Simulation summary

compound & symmetry & system & functional & result \\
\hline
CaZrN2O8 & P-3 & - & r2SCAN & shear modulus (VRH average) 33.78 GPa; E$_{Hill}$ 86.31 GPa; elastic stiffness coefficient c$_{11}$ 109.1 GPa; elastic stiffness coefficient c$_{12}$ 33.49 GPa; elastic stiffness coefficient c$_{13}$ 46.10 GPa \\
Pd$_8$W & I4/mmm & - & mTASK & theoretical band gap 0.00 eV \\
Ta2FeSi2 & P4/mbm & at 6 GPa & LDA & theoretical band gap 0.00 eV \\
Cu$_9$NiPt$_2$ & Cmmm & biaxially strained by +1.5% in the (001) plane & PBEsol & average volume per atom 12.0 Å3/atom \\